First-principles data

Within PBE, HfZrSi2O8 (space group I-4m2) (+1.2% uniaxial strain along [100]) is found to have a lowest zone-centre optic mode frequency (negative when imaginary) of 146.3 1/cm, a mean clamped-ion dielectric constant of 4.040 and a n_avg (long-wavelength limit, mean over directions) of 2.010.